Calculated properties

DFT (PBEsol) run on Al₅Ni₂RhRu₂ [P4mm, No. 99] (remark: without LO-TO splitting) finished: ω_max(Γ) = 406 cm^-1
DFT (r2SCAN) run on F₆FeLa [Fm3̄m, No. 225], (001) facet, 12.8 Å thin film finished: maximum local spin moment = 4.191 μ_B
DFT-LDA run on AlCa₂O₄ [I4/mmm, No. 139], neutral vacant aluminum site (Va_Al), 35 atoms per supercell, pure elements as reference (remark: doubtful: it includes the strain energy of another functional's geometry) finished: formation enthalpy = 13.10 eV
DFT (r2SCAN) run on C₈Hf₃NbTa₄ [Cm, No. 8], oxygen atom occupying a carbon lattice site (O_C) (site 2 of 8), 1/24 substitution finished: electronic DOS in a window of about ±0.4 eV centered on the Fermi energy = 0.259 states/eV per atom
DFT (PBEsol) run on Ag₂SbSeTe₂ [Cmc2₁, No. 36] finished: volume per atom = 28.7 Å3/atom
DFT-LDA run on MgTe₂Zn [Pna2₁, No. 33] (remark: doubtful: it includes the strain energy of another functional's geometry) finished: heat of formation = -0.59 eV atom⁻¹
DFT-LDA run on CoS2 [Pa-3], neutral Co vacancy, 24-atom cell, Co-rich (remark: doubtful: it includes the strain energy of another functional's geometry) finished: formation enthalpy = 1.34 eV
HISS run on ScPdP [Pnma], (001) surface, 3.7 Å film finished: calculated smallest valence-to-conduction band gap at the same k-point = 0.485 eV
DFT (PBEsol) run on Ag₂S₆Sc₂Sn [C2/m, No. 12], (010) facet, 11.2 Å thin film finished: specific surface energy = 0.85 J/m²
DFT-LDA run on Y2ScGe2 [P4/mbm], (100) surface, 7.3 Å film finished: work function Φ = 3.28 eV
PET-OMat-S (machine-learned potential) run on AlMn₂Zn [P4/mmm, No. 123] finished: formation energy referenced to the Pm3̄m phases of MnAl and MnZn = 17.90 meV/atom
MS1 run on Al2PAs [Pmn21], (100) surface, 7.9 Å film finished: ionization energy = 5.92 eV
r²SCAN+D3(BJ)-ATM+SOC run on Sr3Au4Cu2 [C2/m], (110) surface, 8.3 Å film finished: calculated band-gap energy = 0.00 eV
PET-OMat-S (machine-learned potential) run on AlMn₃Nb₂ [P6₃/mmc, No. 194] finished: heat of formation = -0.29 eV atom⁻¹
PBEsol+SOC run on DyOF [R-3m] finished: calculated band-gap energy = 0.00 eV
r²SCAN+SOC run on Ge₄S₂SeTe [R3m, No. 160], neutral selenium antisite on the tellurium site (Se_Te), 32 atoms per supercell, pure elements as reference (remark: doubtful: it includes the strain energy of another functional's geometry) finished: formation enthalpy = -0.45 eV
DFT (PBEsol) run on Ag2Cu3 [P42/m], Fe substituting for Cu (next to 6 Ag and 6 Cu), 1 in 18 finished: substitutional energy = 0.97 eV
MACE-MPA-0 (machine-learned potential) run on IrPd₂Te₆ [P3̄1m, No. 162] finished: elastic modulus C44 = 14.04 GPa, Voigt-Reuss-Hill Poisson ratio ν_VRH = 0.320, longitudinal sound velocity vl (polycrystalline) = 2.875 km/s, transverse sound velocity vt of the polycrystalline aggregate = 1.481 km/s, elastic-constant Debye temperature TD = 167.1 K
rev-vdW-DF2 run on Cu₄RhZn₅ [P4/mmm, No. 123], (110) facet, 6.3 Å thin film (remark: doubtful: it includes the strain energy of another functional's geometry) finished: specific surface energy = 1.37 J/m²
HISS run on HNa₂PZn [P2₁/m, No. 11] finished: calculated band-gap energy = 2.51 eV
MACE-MPA-0 (machine-learned potential) run on Pd2NiSiGe3 [Cm] finished: heat of formation = -0.28 eV atom⁻¹
MACE-MPA-0 (machine-learned potential) run on Ag2Cu7 [I4/mmm], (001) surface, 15.2 Å film finished: specific surface energy = 0.73 J/m²
DFT (r2SCAN) run on Hf8C4N3 [C2/m], neutral Hf vacancy (next to 2 C and 3 N), 30-atom cell finished: electronic DOS in a window of about ±0.4 eV centered on the Fermi energy = 0.210 states/eV per atom
AM05 run on BiF₂Sr₂ [I4/mmm, No. 139], neutral native bismuth interstitial (Biᵢ), 25 atoms per supercell, pure elements as reference (remark: doubtful: it includes the strain energy of another functional's geometry) finished: formation enthalpy = 2.10 eV